Computed values

Task: estimate the r2SCAN+rVV10 result for Ca3WO6(001) covered by SrSnO3(010).
Answer: W_sep 3.15 J/m², shortest interatomic distance across the interface 1.98 Å and interface dipole 1.15 eV

Task: estimate the r2SCAN result for the (103) surface of ErCo2B2 (I4/mmm) (no spin).
Answer: workfunction 4.0 eV

Task: estimate the r2SCAN+rVV10 result for rhombohedral Al2O3(01-12) covered by Cu(110).
Answer: shortest interatomic distance across the interface 1.97 Å and interface dipole 0.789 eV

Task: estimate the r2SCAN+rVV10 with HSE06 band edges result for ScNbO4(110) on top of Lu2O3(110).
Answer: valence-band edge of ScNbO4 above that of Lu2O3 -0.219 eV and conduction-band edge of ScNbO4 above that of Lu2O3 -0.799 eV

Experimentally, SiO2 (amorphous) has an ionisation energy of 9.4 eV.
Q: What does r2SCAN give for the (310) surface of SiO2 (Pn-3m)?
A: The ionization potential is 8.3 eV.

Task: estimate the r2SCAN with HSE06 band edges result for a SnTi/a-Al2O3 gate stack (remark: a learned potential made the glass; doubtful).
Answer: hole barrier height 4.27 eV

Q: What does r2SCAN+rVV10 give for AlN(10-10) covered by Ti3InN(111)?
A: The shortest interatomic distance across the interface is 1.98 Å and the interface dipole is 1.03 eV.

Task: estimate the r2SCAN result for Be2HfF8 (P4/nnc).
Answer: crystal density 4.42 g/cm³, energy above the convex hull of competing phases 26 meV atom⁻¹ and atomisation energy per atom 5.65 eV/atom

Q: What does r2SCAN+rVV10 with HSE06 band edges give for K2Te(110) on top of cubic PbTiO3(100), fit 2?
A: The valence-band edge of K2Te above that of PbTiO3 is 1.43 eV and the conduction-band edge of K2Te above that of PbTiO3 is 1.50 eV.

Task: estimate the r2SCAN+rVV10 with HSE06 band edges result for KCl(100) on top of AgCl(100).
Answer: valence-band edge of KCl above that of AgCl -1.90 eV and conduction-band edge of KCl above that of AgCl 2.34 eV

Task: estimate the r2SCAN result for the a-Y0.6Si0.4O1.7/GaN interface (remark: a learned potential made the glass).
Answer: dielectric film density 4.06 g/cm³ and high-frequency dielectric constant of the insulator 3.13

Q: What does r2SCAN give for Tc2LuSiC (Cmcm)?
A: The crystal density is 9.89 g/cm³, the energy above the convex hull of competing phases is 293 meV atom⁻¹, the atomisation energy per atom is 6.10 eV/atom and the DOS at the Fermi level is 0.45 per eV per atom.